Computed values

Q: What does DFT (r2SCAN) give for platinum silicide (PtSi) [Fm-3m]?
A: The density of electronic states g(E) within roughly 0.2 eV on either side of the Fermi level is 0.393 states/eV per atom, the average Fermi velocity is 10.08 10⁵ m/s and the ΔE relative to Pnma is 385.6 meV per atom.

Task: estimate the DFT (PBEsol) result for TiNbO4 [I-4m2] (+2.4% biaxial strain in the (001) plane).
Answer: density of electronic states g(E) within roughly 0.2 eV on either side of the Fermi level 0.628 states/eV per atom, strain energy 12.38 meV per atom and direction-averaged in-plane stress σ$_{ip}$ (positive for tension) 7.295 GPa

Task: estimate the MS2 result for a freestanding sheet of PbGeS$_{2}$Se$_{2}$.
Answer: density of electronic states g(E) within roughly 0.2 eV on either side of the Fermi level 0.223 states/eV per atom

Q: What does WC give for titanium monosilicide (TiSi) [Cmmm] (biaxially strained by +2% in the (001) plane)?
A: The density of electronic states g(E) within roughly 0.2 eV on either side of the Fermi level is 0.604 states/eV per atom.

Task: estimate the r2SCAN+rVV10 result for iridium (Ir) [P6$_{3}$/mmc].
Answer: density of electronic states g(E) within roughly 0.2 eV on either side of the Fermi level 0.980 states/eV per atom and average Fermi velocity 5.852 10⁵ m/s

Q: What does DFT (r2SCAN) give for NiBe$_{3}$ [Pm-3m]?
A: The density of electronic states g(E) within roughly 0.2 eV on either side of the Fermi level is 0.300 states/eV per atom and the average Fermi velocity is 8.749 10⁵ m/s.

Task: estimate the DFT-LDA result for tellurium (Te) [Pm-3m] (R-3m starting geometry).
Answer: density of electronic states g(E) within roughly 0.2 eV on either side of the Fermi level 0.536 states/eV per atom, average Fermi velocity 16.42 10⁵ m/s and ΔE relative to C2/m 0.00 meV per atom

Task: estimate the DFT (PBEsol) result for Ga$_{4}$PbSi [R3m] (-2% [0001] uniaxial strain).
Answer: density of electronic states g(E) within roughly 0.2 eV on either side of the Fermi level 0.420 states/eV per atom, strain energy 0.661 meV per atom and stress along the uniaxial loading direction (positive for tension) -0.454 GPa

Task: estimate the DFT (PBE) result for Ti$_{3}$Nb$_{2}$CN$_{4}$ [R3m] (+2% [0001] uniaxial strain).
Answer: density of electronic states g(E) within roughly 0.2 eV on either side of the Fermi level 0.354 states/eV per atom

Task: estimate the WC result for Cs$_{2}$CuPBr$_{6}$ [P4/mmm].
Answer: density of electronic states g(E) within roughly 0.2 eV on either side of the Fermi level 0.163 states/eV per atom

Q: What does DFT (PBE) give for Co2ZrSnH6 [Amm2] (no spin)?
A: The density of electronic states g(E) within roughly 0.2 eV on either side of the Fermi level is 0.491 states/eV per atom and the ΔE vs. the FM-initialized calculation is 1.67 meV per Co atom.

Q: What does rev-vdW-DF2 give for TiV$_{2}$ [Fd-3m] (+0.75% [111] uniaxial strain)?
A: The density of electronic states g(E) within roughly 0.2 eV on either side of the Fermi level is 2.669 states/eV per atom.

Q: What does DFT (PBEsol) give for HNiS2 [Cmcm] (on the lattice of HFeS2)?
A: The density of electronic states g(E) within roughly 0.2 eV on either side of the Fermi level is 0.390 states/eV per atom.

Q: What does DFT (PBE) give for ThCr2Si2-type PrCo2Si2?
A: The density of electronic states g(E) within roughly 0.2 eV on either side of the Fermi level is 1.442 states/eV per atom, the spin polarization near the Fermi level is 48.27 % and the maximum local spin moment is 1.859 μB.

Task: estimate the DFT (r2SCAN) result for RuNiSi$_{2}$ [P4/mmm] (3 GPa).
Answer: density of electronic states g(E) within roughly 0.2 eV on either side of the Fermi level 0.283 states/eV per atom and average Fermi velocity 5.260 10⁵ m/s

Task: estimate the DFT (PBE) result for CoMnAs$_{2}$ [Pmn2$_{1}$] (16 GPa).
Answer: density of electronic states g(E) within roughly 0.2 eV on either side of the Fermi level 0.725 states/eV per atom, spin polarization near the Fermi level -55.74 % and maximum local spin moment 0.950 μB